crystal & space group & case & theory & remark & result \\
\hline
diamond cubic Si & Fd-3m & interstitial Ta & r2SCAN & - & closest tantalum–silicon distance, charge state +2 2.48 Å; closest tantalum–silicon distance, charge state 0 2.41 Å; closest tantalum–silicon distance, charge state -1 2.41 Å \\
amorphous phase of InGaZnO$_4$ (3 K/ps quench) & - & In atom (bonded to 6 O at 2.10 to 2.29 Å), melt-quench model no. 8, without defects & HSE06 on r²SCAN geometries & such values missed their lab check, which had only other elements; a learned potential made the glass & ¹¹⁵In nuclear quadrupole coupling constant (C_Q) -277 MHz \\
3C-SiC (F-43m) with Al on 1.56% of the Si sites (7.6×10²⁰ cm⁻³) & - & periodic array of neutral dopants, at the undoped r2SCAN lattice, no spin-orbit coupling & HSE06 on r²SCAN geometries & not checked against measurements & band velocity renormalization v/v$_{undoped}$ at the Fermi surface (corrected for Brillouin-zone folding) 0.91; retained spectral weight (unfolded band, Fermi surface) 84 %; Al character of the band at the Fermi surface 2.2 %; replaced-atom character of the undoped band at the Fermi surface 0.4 % \\
the gas-phase silylation NbCl5 + Si2H6 → Nb(SiH3)Cl4 + SiH3Cl & - & - & ωB97M-V//ωB97X-D3(BJ) & not checked against measurements & H(products) − H(reactants) at 298 K -8.6 kJ/mol; Gibbs free energy of reaction at 100 °C and 1 bar -14.9 kJ/mol; Gibbs free energy of reaction at 200 °C and 1 bar -16.3 kJ/mol; Gibbs free energy of reaction at 300 °C and 1 bar -17.5 kJ/mol; Gibbs free energy of reaction at 400 °C and 1 bar -18.7 kJ/mol \\
an isolated pair of neutral Mo and Ag atoms & - & lowest electronic state found, relative to the separate atoms & scalar-relativistic MP2 & not checked against measurements; less sure, as one determinant describes the pair poorly & pair interaction energy at an interatomic distance of 0.45 Å 3882.3 eV; pair interaction energy at an interatomic distance of 1.8 Å 5.986 eV \\
β-Si3N4(0001) with 6.0 NH2 and 6.0 NH per nm² & - & reaction N-H* + Ir(acac)3 → N-Ir(acac)2* + Hacac (first ligand exchange), 1.50 nm² cell & rev-vdW-DF2//r²SCAN+rVV10 & r2SCAN+rVV10 missed its lab check on barriers & surface reaction barrier from the adsorbed reactant, E$_{act}$ 1.86 eV; reverse barrier relative to an intermediate state 1.37 eV; overall energy barrier including desorption (largest rise from any state to a later one) 1.86 eV \\
gas-phase dissociative ionization e⁻ + WF5(OEt) → WF4(OEt) + F⁺ + 2 e⁻ & - & - & B2GP-PLYP-D3(BJ)//ωB97X-D3(BJ) & not checked against measurements & reaction threshold energy from thermochemistry at 0 K 22.40 eV \\
interstitial O in amorphous Ga-Zn oxide (Ga:Zn = 5:1) & - & charge -2, as an oxide ion, with O bonded to Ga at 1.84 Å, Ga at 1.89 Å, Zn at 1.95 Å & r2SCAN & a learned potential made the glass & largest harmonic vibrational wavenumber with only the defect atoms free to move 650 1/cm; Bader charge of that O -1.30 e \\
benzotriazole adsorbed on bare RuO2(110) & - & coverage 0.85 × 10¹⁴ cm⁻², molecular state & vdW-DF2 & at best metastable, as a reacted form is lower in r2SCAN+rVV10 & shortest bond length between an N atom of the adsorbate and an Ru atom of the surface 2.28 Å \\
bare W(110) & - & phenol adsorbed, 1.13 nm² cell, gas at 10 Pa & transition-state theory on r²SCAN+rVV10 & - & lg θ$_{eq}$ for molecular adsorption at 250 °C, with no reactions considered 0.0 \\
oxidation of the Si–Ge bond in the SiGe cluster model Si(GeH$_3$)F$_2$-GeH$_3$ by HO$_2$⁻ in water & - & 3 extra explicit H2O, [etchant] = 1 M, multistep oxidation pathway & ωB97M-V/C-PCM//B3LYP-D4 & this method missed its lab check & ΔG of the reactant complex vs. separated reactants (25 °C) 21.5 kJ/mol; ΔG$_{IM}$ relative to the sum of the isolated reactants (adduct intermediate, T = 25 °C) -59.1 kJ/mol; ΔG(isolated reactants → TS2) at 25 °C (Ge-O formation, Si-Ge and O-O cleavage and H transfer in TS2) -26.9 kJ/mol; relative free energy of the product complex (PC) at 25 °C, with the sum of the isolated reactants set to zero -526.1 kJ/mol \\
zinc-blende BP & F-43m & O on P's site, charge +1, no free-carrier scattering, 1e20 defects/cm³ & HSE06 (partly with r²SCAN force constants) + T-matrix and Boltzmann transport & the same calculation in r2SCAN missed its lab check on dopants that give free carriers & mean defect scattering rate of 1.5 THz phonons 0.10 ns⁻¹; mean defect scattering rate of 2 THz phonons 0.32 ns⁻¹; mean defect scattering rate of 3 THz phonons 1.7 ns⁻¹; mean defect scattering rate of 4 THz phonons 6.0 ns⁻¹; mean defect scattering rate of 6 THz phonons 47 ns⁻¹; mean defect scattering rate of 8 THz phonons 86 ns⁻¹ \\
F⁺ fragment ion production via e⁻ + IrF$_2$(OH) → IrF(OH) + F⁺ + 2e⁻ in the gas phase & - & - & PBE0-D3(BJ)//ωB97X-D3(BJ) & not checked against measurements & reaction threshold energy from thermochemistry at 0 K 20.87 eV \\
non-crystalline HfO$_2$ with 6.7 surface OH groups per square nanometer & - & HfCl4 adsorbed on a full inhibitor layer of acetylacetone (enol) (bound by Hacac + OH* → C5H7O2* + H2O; 3.3 per nm²), simulation cell cross-section 1.19 nm² & ωB97M-V//r²SCAN+rVV10 & not checked against measurements; one patch of a glass that a learned potential made; the adsorbed precursor has a lower state, perhaps behind a barrier & energy of molecular adsorption, with negative values meaning bound -0.75 eV \\
Hf$_{0.5}$Zr$_{0.5}$O$_2$:(Y,H) in the polar Pca2₁ phase, 3.12% cation-site Y and 1.56% anion-site H & - & zero stress, single Zr$_{16}$Hf$_{15}$YO$_{63}$H SQS, single domain, axis 1 ∥ long axis, axis 3 ∥ P (fluorite reference) & PBEsol & not checked against measurements & elastic constant C$_{44}$ 84 GPa; elastic constant C$_{55}$ 85 GPa; elastic constant C$_{66}$ 122 GPa \\
Al(CH$_3$)$_2$Cl$_2$* dissociation to Al(CH$_3$)$_2$Cl* + Cl* on the IrAl(110) surface exposing both Al and Ir & - & - & rev-vdW-DF2 & this method missed its lab check & energy barrier for the surface reaction from the adsorbed initial state 0.21 eV \\
conversion of HF and GeH(GeH$_3$)$_2$(SiH$_3$) to GeF(GeH$_3$)$_2$(SiH$_3$) and H$_2$ in an aqueous medium & - & solutes in molecular (undissociated) form, 1 M in pure water, implicit solvation only & r²SCAN-D4/SMD//B3LYP-D4 & checked against only a few measurements; the continuum hydrates HF too weakly & Gibbs free energy change for the reaction at 25 °C -26.2 kJ/mol \\
organosilica glass (SiCOH) with Si:CH3 = 3:2 (model composition Si$_{27}$C$_{18}$O$_{45}$H$_{54}$) & - & one Kr atom, at the saddle point of the hop through one cell's limiting aperture, centered 1.68 Å from the closest atom of the undeformed glass, nearest contact Kr–H 2.74 Å & r²SCAN+rVV10 & the glass is a bond-switching model & QTAIM charge of Kr 0.01 e; maximum displacement magnitude among the glass matrix atoms 1.46 Å; host strain energy 0.43 eV \\
bare Cu(111) & - & reaction iPrOH → OiPr* + H* (by O-H scission; iPrOH = isopropanol), 0.88 nm² cell & RPBE//r²SCAN+rVV10 & r2SCAN+rVV10 missed its lab check on barriers & E$_{TS}$ − E$_{IS}$, with the adsorbed state as initial state (IS) 1.33 eV; transition-state energy relative to the separated reactants 1.56 eV \\
amorphous oxide with a metal composition of In:Ga:Zn = 10:1:1 & - & In atom (with a share of the trapped electrons; neighbours O at 2.14, 2.18, 2.39 and 2.49 Å; nearest metal In at 3.20 Å; 1.79 Å from the defect) at an O vacancy (charge 0; the missing O was bonded to 3 In; nearest metals In at 1.8 Å, In at 1.8 Å, In at 3.0 Å, In at 3.2 Å and In at 3.5 Å) & r2SCAN & such values missed their lab check, which had only other elements; a learned potential made the glass; the sign means little, as η is near 1 & ¹¹⁵In nuclear quadrupole coupling constant (C_Q) -234 MHz; EFG asymmetry parameter η 0.99 \\
tetragonal AsTa & I4$_1$md & freestanding 1.12 nm (112) film, asymmetric slab of 10 atomic layers, Ta-terminated top surface, T = 300 K, transport along [1$\bar{1}$0] & RPBE on rescaled r²SCAN geometries & not checked against measurements; functionals differ widely on its moments & ballistic-limit G/W 2.29 G₀/nm; ballistic electrical conductance divided by cross-section area 0.156 ×10¹⁵ S/m²; bulk-normalized ballistic conductance per area 3.59; electrical conductivity normalized to the bulk value for the same constant relaxation time 0.930; percentage of ballistic conductance carried by majority-spin electrons 53 % \\
O vacancy that has trapped two H in amorphous In–Ga oxide of composition In:Ga = 1:2 & - & - & HSE06 (relaxed in HSE06) & a learned potential made the glass; not checked against measurements; a larger cell would probably lower r2SCAN's barrier at some sites & H$_2$ formation barrier standard deviation over sites (lowest single hop from two metal-bound H, defect charge 0) 0.57 eV; site-to-site standard deviation of the lowest single-hop barrier from two metal-bound H atoms to one metal-bound H and a hydroxyl group in charge state 0 0.68 eV \\
amorphous ternary oxide containing indium and zinc in a mole ratio of 1 to 1 & - & O atom (bonded to 4 Zn; 3.76 Å from the defect) at interstitial H (charge -1; as a hydroxyl; nearest metals Zn at 2.5 Å, In at 2.6 Å, In at 2.7 Å, Zn at 2.8 Å and In at 2.8 Å) & HSE06 on r²SCAN geometries & such values missed their lab check; a learned potential made the glass; it may ionize in a larger cell; metals trap two of the electrons, and in HSE06 such forms are almost never as stable as charge +1; includes a lasting rearrangement of the glass & nuclear quadrupole coupling constant C_Q of ¹⁷O -0.78 MHz \\
hcp Ru(0001) / 7.2 N atoms per nm² / CsCl-type RuAl(110) junction & - & listed bottom to top, 15:8 surface-cell match, strain ≤ 2%, close-packed rows parallel & r2SCAN & an idealized interface; a lower structure may exist & ⟨q$_{Bader}$⟩ of interlayer N -1.37 e; minimum N–Al separation 1.89 Å; minimum N–Ru separation 1.92 Å \\